Formula & Symmetry & System & Theory & Average DOS within approximately ±0.4 eV of the Fermi level [states/eV per atom] \\
\hline
Ti3NiS6 & P-31c & - & r2SCAN+SOC & 0.445 \\
In$_{3}$Pd$_{2}$ & No. 164 & hafnium substituting for palladium (HfPd), 1 in 12 & DFT (PBEsol) & 0.352 \\
Al$_{9}$NbTi$_{2}$ & No. 139 & neutral aluminum-on-niobium antisite defect (AlNb), 48-atom cell & optB88-vdW & 0.337 \\
BC$_{11}$Mo$_{4}$Si$_{4}$Ta$_{4}$ & No. 156 & - & WC & 0.443 \\